| Compound | Space group | System | Theory | Remark | Result |
|---|---|---|---|---|---|
| H_O in low-density a-InGaZnO4 (5.24 g/cm³) | - | mean value over the sites | DD-PBE0 | a learned potential made the glass; not checked against measurements; leaves out levels buried in the valence band, so may be too shallow; some of its traps are shallow in r2SCAN, and may ionise in a larger cell | EKS − E_CBM for the filled defect level, q = -1 -2.07 eV |
| hydroxylated monoclinic ZrO2(-111) with 4.5 bridging OH/nm² | - | reaction O-H* + SiH2(NEt2)2 → O-SiH2(NEt2)* + HNEt2 (first ligand exchange), slab model with a 1.33 nm² lateral cell | transition-state theory on HSE06-D3(BJ)//r2SCAN+rVV10 | r2SCAN+rVV10 missed its lab check on barriers; a higher saddle may lie on the way; the products lie above the transition state | log10 of the surface reaction rate constant in s⁻¹, starting from the adsorbed state, at 100 °C 7.9; log10 of the surface reaction rate constant in s⁻¹, starting from the adsorbed state, at 200 °C 8.9; log10 of the surface reaction rate constant in s⁻¹, starting from the adsorbed state, at 300 °C 9.6; log10 of the surface reaction rate constant in s⁻¹, starting from the adsorbed state, at 400 °C 10.1 |
| amorphous SiBCN containing 8 atomic percent hydrogen (modeled as Si28B24N54C8H10) | - | reaction Si-C + NH3 → Si-NH2 + H-C of one molecule with one Si-C bond, minimum over the sampled bonds of this type | r2SCAN on r2SCAN+rVV10 geometries | barely checked against measurements; the glass is a bond-switching model; this glass's gap and easiest reactions may be those of defects; probably about 0.2 eV too low, to judge by coupled cluster on molecules; the attacked bond doesn't fully break | TS energy (relative to the isolated molecule and bare glass) -0.20 eV |
| gaseous Bi(OiPr)3 | - | - | PBE0-D3(BJ) | - | total dipole moment 0.36 D; highest occupied molecular orbital eigenvalue, ε_HOMO -7.25 eV; calculated HOMO-LUMO energy gap 6.57 eV; zero-point correction 769.6 kJ mol⁻¹; S⦵(298 K) 578 J/(mol K); harmonic wavenumber of the strongest infrared band 3130 cm-1 |
| single Ta atom adsorbed on unsupported monolayer h-BN with an O-substituted B vacancy (3 rim sites occupied by O) | - | - | r2SCAN+rVV10 | this method missed its lab check | binding strength at the deepest site, measured from the isolated atom (positive if bound) 2.24 eV; energy at the penetration transition state, referenced to the free atom -0.37 eV; formation energy at the most stable site, referenced to bulk Ta 6.07 eV; formation energy of the pass-through transition state, referenced to bulk Ta 7.93 eV; energy of the lowest-energy site referenced to the adatom on the pristine sheet -1.43 eV; energy change from an adatom on the pristine sheet to the transition state for crossing the sheet 0.43 eV |
| CpH adsorbed on Si-terminated HfSi(210) (axes b < c < a) | - | - | detailed balance with unit sticking on optB88-vdW//rev-vdW-DF2 | the same calculation in rev-vdW-DF2 missed its lab check on binding energies | log10 of the desorption rate constant in s⁻¹ at 200 °C 6.3; log10 of the desorption rate constant in s⁻¹ at 300 °C 8.3; log10 of the desorption rate constant in s⁻¹ at 400 °C 9.7 |
| gaseous SeH(SH) | - | name: hydrido(sulfanyl)selenium | ωB97M-V without VV10//ωB97X-D3(BJ) | not checked against measurements | isotropic static electronic polarizability 7.66 Å^3 |
| single Ir adatom at a B-type step on Ir(111) with W in every other edge site | - | - | transition-state theory on PBEsol with r2SCAN+rVV10's prefactor | the same calculation in r2SCAN+rVV10 missed its lab check on barriers; the added element's arrangement is assumed | per-path rate constant for adatom hopping on the terrace at 25 °C 1000 s⁻¹; per-path rate constant for adatom hopping on the terrace at 100 °C 80000 s⁻¹; per-path rate constant for adatom hopping on the terrace at 250 °C 1.2e+07 s⁻¹; per-path rate constant for adatom hopping on the terrace at 400 °C 1.8e+08 s⁻¹ |
| otherwise H-terminated Si(001)-2×1 | - | band of the Si-H stretch of SiH2 bonded to C and Cl (2 modes per cell) at the reacting site after the step SiH2Cl2(g) → SiH2Cl* + Cl* (at the two atoms of one dimer (bare Si and bare C)), computational cell 2.4 nm² in area | r2SCAN+rVV10 | the product may have lower forms | mean bond length ⟨r⟩ of the stretching bonds 1.487 Å; bond-projected interatomic force constant in Cartesian coordinates 16.0 eV/Å² |
| gas-phase ligand exchange between TaCl5 and SiH2Cl2 to form TaHCl4 and SiHCl3 | - | - | ωB97M-V//ωB97X-D3(BJ) | - | Eckart tunnelling factor κ at 100 °C for the highest TS 1; Eckart tunnelling factor κ at 200 °C for the highest TS 1; Eckart tunnelling factor κ at 300 °C for the highest TS 1; Eckart tunnelling factor κ at 400 °C for the highest TS 1 |
| α-cristobalite SiO2(101) with 4.9 Q³ silanols/nm² | - | C atom (in a molecule with no bond to the surface; bonded to 3 H and N; one of 4 alike) of intact adsorbed SiMe2(NMe2)2, 0.61 nm⁻² coverage | r2SCAN ΔSCF on r2SCAN+rVV10 geometries | its lab check passed, but had no case like this | C 1s core-level binding energy (CLBE, from the surface's pre-adsorption vacuum level, aligned to one measured peak) 291.12 eV |
| a-InGaZnO (In:Ga:Zn = 3:1:1) | - | O atom (bonded to 2 In, 1 Ga and 1 Zn at 1.85 to 2.25 Å), pristine, quenched model 2 | HSE06 on r2SCAN geometries | such values missed their lab check; a learned potential made the glass | C_Q(¹⁷O) 3.19 MHz |
| pair of neutral Ne and As atoms in vacuum | - | μ < 0 if As is δ−, lowest-energy electronic solution found | scalar-relativistic r2SCAN | - | dipole moment function μ(R) at R = 1.6 Å -2.62 D; dipole moment function μ(R) at R = 1.8 Å -1.93 D; dipole moment function μ(R) at R = 2 Å -1.67 D; dipole moment function μ(R) at R = 2.2 Å -1.15 D; dipole moment function μ(R) at R = 2.4 Å -0.76 D; dipole moment function μ(R) at R = 2.6 Å -0.49 D |
| Co at the Cu(111)/TaN(0001) coincidence interface with N-terminated WC-type TaN | - | solute coverage 1 atom per 0.66 nm², 4:3 coincidence cell, 30° rotation, TaN strained -0.6% and -0.6% | DFT-PBEsol | the same calculation in r2SCAN missed its lab check; an idealized interface, with no sites tried inside the TaN; the fracture surfaces are metastable | change in ideal work of separation per segregant atom, Rice-Wang thermodynamic model, segregant on the TaN fracture surface (negative if embrittling) -0.25 eV |
| Pd6P | #14 | - | r2SCAN+rVV10//rev-vdW-DF2 | not checked against measurements; counts from a falsely ferromagnetic state of an element | harmonic Gibbs free energy of formation at 200 °C from solid Pd and black phosphorus -0.335 eV atom⁻¹; harmonic Gibbs free energy of formation at 300 °C from solid Pd and black phosphorus -0.337 eV atom⁻¹; harmonic Gibbs free energy of formation at 400 °C from solid Pd and black phosphorus -0.339 eV atom⁻¹ |
| polar orthorhombic (Pca21) Hf0.5Zr0.5O2 with Ce on 25% of the cation sites | - | fully relaxed, one Hf12Zr12Ce8O64 special quasirandom structure (SQS), single-domain, x_1 along the long axis and x_3 along P, with P referenced to fluorite | r2SCAN+rVV10 | - | clamped-ion elastic constant C33 415 GPa |